First-principles data

Within DFT (r2SCAN), PbMnPuO6 [P-31c, No. 163] is found to have an ab-plane hole mass of 12 m₀ and an effective hole mass along the crystallographic c axis of 11 m₀.
Within r2SCAN+SOC, BaAc2H8 [Immm] is found to have an E_g (r2SCAN+SOC) of 2.11 eV.
Within GW (G0W0 from r2SCAN), orthorhombic PrBO3 (remark: 4f levels left out) is found to have a calculated smallest direct gap of 7.55 eV, a QP weight at the VBM of 0.79 and a quasi-particle pole strength at the conduction band bottom of 0.85.
C24H20Mn3N10O10 [P-1, No. 2] was studied in r2SCAN+rVV10, where its Mn 3d orbital occupancy per atom equals 5.2, its centroid of the occupied Mn 3d PDOS (E_VBM = 0) equals -1.91 eV, its C 2p orbital occupancy per atom equals 2.4, its centroid of the occupied C 2p PDOS (E_VBM = 0) equals -6.22 eV, its O 2p orbital occupancy per atom equals 4.8 and its centroid of the occupied O 2p PDOS (E_VBM = 0) equals -5.09 eV.
Within DFT (r2SCAN), LaMg9Ga3 [C2/m] is found to have a shear modulus of 31.9 GPa, a Young's modulus of elasticity of 78.2 GPa, a Poisson's coefficient ν of 0.23, a ρ_calc of 3.35 g/cc, a bulk modulus B of 47.9 GPa and a universal elastic anisotropy (A_U) of 0.18.
KGdCuO3 [C2/m, No. 12] was studied in DFT (r2SCAN), where its spacing between the uppermost valence band and the next one of like spin equals 0.03 eV.
HgCd2NpO6 [R3] was studied in r2SCAN shifted to the HSE06 gap, where its n(0) equals 2.24, its electronic dielectric constant equals 5.04, its index of refraction at 589 nm equals 2.35, its Δn (long-wavelength limit) equals 0.027, its optical birefringence at 589 nm equals 0.027 and its Abbe number (ν_d) equals 15.
Within DFT (r2SCAN), KPaO2S [P4mm] is found to have a ΔE(VB1–VB2) of 0.00 eV.
BaAg5In7 [Imm2, No. 44] was studied in DFT (r2SCAN), where its L* (CIELAB colour) equals 89, its colour parameter a* equals 0.00, its CIELAB b* equals 2 and its chroma C* equals 2.
Within hybrid DFT (HSE06), EuFeP2O7 [P-1, No. 2] is found to have a calculated bandgap of 2.26 eV.
HgNpGe2O8 [C2/m, No. 12] was studied in DFT (r2SCAN), where its volume equals 16.7 Å^3/atom.
Within DFT (r2SCAN), IrAlSi [Pmn21] is found to have a reflectivity (450 nm) of 41 %, a reflectivity (550 nm) of 43 %, a reflectivity (633 nm) of 39 % and a reflectivity (650 nm) of 40 %.